Simulation summary

Task: estimate the DFT (LDA) result for MgZnW2N4 (Imm2) (remark: doubtful: it includes the strain energy of another functional's geometry).
Answer: ΔE_mix vs. P63/mmc MgWN2 and P63/mmc ZnWN2 -6.052 meV atom⁻¹